Simulation summary

[PBEsol] Ta2AlC MAX phase (P63/mmc, #194), silicon atom occupying a carbon lattice site, 1 out of 8: N(E) within ~0.4 eV of E_F = 0.342 states/eV per atom
[MS-B86bl] V2O5 (C2/m), Cl substituting for O (3-fold site), 1 in 20: total magnetic moment per cell = 1 μ_B, maximum local spin moment = 0.662 μ_B
[PBEsol] Ca3YPt4 (I4/mmm, #139), neutral calcium on the yttrium site, cell size N_atoms = 32: N(E) within ~0.4 eV of E_F = 0.295 states/eV per atom
[PET-MAD-S 1.6+D3(BJ) (machine-learned potential)] MgAg2SiTe2S2 (C2, #5): bulk modulus B_0 = 51 GPa